Relaxed structures from a DFT study of one impact of a neutral 25 eV Ar atom on initially bare monoclinic HfO2(-111), after adding 10.7 HF per nm²; incident along the normal, aimed at a point 0.1 Å from the highest Hf atom, on a line that passes 1.08 Å from F 1.5 Å above the top and 1.79 Å from F 0.9 Å above the top

They can include metastable forms, forms that only their symmetry keeps from distorting, and reference structures, such as a clean host or a free molecule. Many lattices were held, and may come from another functional. Learned potentials proposed many of the starting structures, and made any amorphous part.

A slab after an impact (13 F, 13 H, 36 Hf and 72 O atoms), relaxed in r2SCAN with the first 27 atoms held:
134
Lattice="11.8704 0 0 -4.9449 11.0328 0 0 0 26.6" pbc="T T F"
O 7.925 3.174 2
O 2.319 6.852 2
O -3.286 10.529 2
O 10.59 0.415 2.448
O 4.985 4.093 2.448
O -0.62 7.771 2.448
O 4.385 0.5 2.553
O -1.22 4.177 2.553
O 5.045 7.855 2.553
O 8.164 0.628 2.949
Hf 9.442 2.306 2.904
O 2.559 4.306 2.949
Hf 3.837 5.984 2.904
O -3.046 7.983 2.949
Hf -1.768 9.662 2.904
O 1.771 1.988 3.136
O 8.036 5.665 3.136
O 2.431 9.343 3.136
Hf 3.791 2.556 3.16
Hf -1.815 6.234 3.16
Hf 4.451 9.911 3.16
Hf 6.25 0.095 3.445
Hf 0.579 0.316 3.425
Hf 0.645 3.773 3.445
Hf 6.844 3.994 3.425
Hf 6.91 7.45 3.445
Hf 1.239 7.671 3.425
O 5.822 2.097 3.941
O 0.217 5.775 3.951
O 6.491 9.452 3.964
O -0.58 2.204 4.172
O 5.694 5.88 4.151
O 0.085 9.561 4.176
O 8.514 3.049 4.493
O 2.912 6.741 4.49
O -2.675 10.425 4.511
O 3.714 2.878 5.139
O -1.89 6.583 5.128
O 4.385 10.231 5.131
O 6.639 0.173 5.495
O 1.019 3.845 5.51
O 7.3 7.516 5.519
O 6.504 3.937 5.718
O 0.884 7.618 5.728
O 0.226 0.267 5.761
Hf 5.447 2.024 6.029
Hf -0.137 5.712 6.068
Hf 6.159 9.373 6.093
O -1.41 4.093 6.225
Hf 5.976 5.92 6.247
O 4.877 7.759 6.239
Hf 0.366 9.594 6.23
O 4.231 0.411 6.259
Hf -0.291 2.253 6.303
Hf 8.54 3.502 6.476
O 4.042 5.345 6.546
Hf 2.92 7.17 6.528
Hf -2.682 10.866 6.544
O 9.626 1.667 6.599
O -1.53 9.04 6.616
Hf 8.408 0.05 6.75
Hf 2.761 3.791 6.784
Hf -2.824 7.463 6.792
O 1.744 1.858 7.063
O 8.011 5.488 7.081
O 2.359 9.199 7.075
O 7.182 1.902 7.293
O 1.603 5.576 7.293
O -3.946 9.291 7.318
O -1.164 6.521 7.627
O 5.097 10.168 7.636
O 4.538 2.902 7.652
O 6.004 6.265 8.334
O -0.295 2.692 8.364
F 0.451 10.123 8.36
O 8.792 3.51 8.647
O 3.183 7.244 8.609
O 2.635 0.045 8.666
H 5.174 6.615 8.721
O 8.043 0.001 8.884
O 2.507 3.725 8.881
O -3.237 7.359 8.875
O 0.122 0.102 9.245
Hf 1.36 1.681 9.194
Hf 7.752 5.375 9.201
Hf 2.169 8.97 9.211
Hf 7.428 1.96 9.308
O 0.791 7.504 9.31
Hf 1.946 5.728 9.518
Hf -3.559 9.388 9.575
Hf 4.495 3.225 9.666
O 6.48 3.803 9.695
Hf -1.159 6.967 9.685
Hf 5.127 10.594 9.732
O 5.544 1.424 9.814
O 0.05 5.119 9.766
O 6.28 8.843 9.819
O -1.501 8.968 9.882
Hf -1.279 3.616 9.963
F 4.167 5.309 10.085
O -2.39 5.35 10.226
Hf -0.786 10.824 10.344
O 9.283 1.689 10.379
H 6.014 8.137 10.428
O 3.115 1.814 10.518
O 3.757 9.218 10.525
O 1.081 9.883 10.747
O 0.318 2.448 10.817
H 4.041 8.468 11.097
F -2.968 10.732 11.057
O 7.182 6.177 11.159
F 2.474 6.892 11.214
H 9.446 1.522 11.333
H 7.684 7.097 11.305
F 2.18 4.541 11.366
F -3.581 8.281 11.362
H 2.96 2.031 11.455
H 6.284 6.337 11.527
F 5.606 10.955 11.616
H 0.195 2.063 11.699
F -0.825 6.997 11.742
H 1.176 9.709 11.697
F 4.504 3.612 11.785
F 4.856 7.146 11.944
F 10.187 3.522 11.982
O -0.663 10.945 12.298
Hf 3.743 5.518 12.387
H -1.554 6.342 12.518
H -2.014 4.738 12.725
H -1.434 10.874 12.876
H 8.752 5.875 12.955
O -2.181 5.667 13.14
F 5.159 5.213 13.648
F 2.517 5.81 13.797
